DFT results

crystal	symmetry	functional	remark	result
ErPtBi	F-43m	r2SCAN meta-GGA	metallic, and in good metals electrons carry most of the heat	Pugh ratio (K/G) 2.14; v$_{l}$ 3.58 km/s; shear wave velocity 1.92 km/s; average acoustic velocity 2.14 km/s; Debye temperature 220 K; κ$_{L}$,min 0.49 W/(m·K)
MnRuPt$_{6}$	C2/m, #12	r2SCAN meta-GGA	-	electron occupation of the 3d subshell per manganese atom 5.5; barycentre of the filled part of the Mn 3d band referenced to the Fermi energy -2.94 eV; electron occupation of the 4d subshell per ruthenium atom 7.1; barycentre of the filled part of the Ru 4d band referenced to the Fermi energy -3.02 eV; electron occupation of the 5d subshell per platinum atom 9.0; barycentre of the filled part of the Pt 5d band referenced to the Fermi energy -3.54 eV
AgIn$_{4}$Sn$_{4}$	I-42m, #121	r2SCAN meta-GGA	-	avg. Bader charge (Ag) -0.48 e; avg. Bader charge (In) 0.20 e; avg. Bader charge (Sn) -0.08 e
HfPt2Cu	Pmmn	r2SCAN meta-GGA	-	distance between the nearest hafnium and platinum atoms 2.73 Å; distance between the nearest platinum and copper atoms 2.75 Å
Ba4GaI2Br	P2/m	HSE06 hybrid DFT	-	computed band gap with SOC 0.00 eV
magnesium manganite (MgMn$_{2}$O$_{4}$)	Cm, #8	r2SCAN+U	-	stiffness coefficient c$_{11}$ 264 GPa; stiffness coefficient c$_{12}$ 126 GPa; stiffness coefficient c$_{13}$ 94.4 GPa; stiffness coefficient c$_{22}$ 257 GPa; stiffness coefficient c$_{23}$ 114 GPa; stiffness coefficient c$_{33}$ 283 GPa
Ta4Nb3Au	Pmmm	r2SCAN meta-GGA	-	distance between the nearest tantalum and niobium atoms 2.78 Å; distance between the nearest tantalum and gold atoms 2.85 Å
Sr$_{2}$GeBr$_{6}$	P2$_{1}$/c, #14	r2SCAN+rVV10	-	energy offset between the first and second valence bands 0.00 eV